Computed values

GdFeNi4 in #187 by DFT-r2SCAN → shear elastic modulus 72 GPa, elastic modulus 186 GPa
BaMg2O3 in #71, Li in an interstitial position by the study of a defect (r²SCAN, against HSE06's band edges) → defect formation energy (DFE) with EF at the center of the band gap, under defect-favoring growth conditions 0.63 eV, formation energy of the interstitial with the Fermi level at midgap, referenced to the pure element 0.39 eV
CsK4CuAs2 in P63/mmc by r²SCAN+rVV10 → degree of elongation of the equilibrium particle shape 1.03, Wulff shape flatness 1, largest {hkl} Wulff area fraction 38 %, mean surface energy of the equilibrium morphology 0.311 J/m², ΔEf (5 nm particle) -0.374 eV atom⁻¹, Wadell sphericity of the Wulff polyhedron 0.89
Ac2HgS4 in #122, Ge substitutional on Ac by the study of a defect in HSE06 (with r²SCAN's lattice and size correction) → Ge donor level below the conduction band minimum (HSE06) 1.90 eV, defect acceptor ionization energy EA − EV calculated with HSE06 0.90 eV, deepest defect level from the nearest band edge (HSE06) 0.90 eV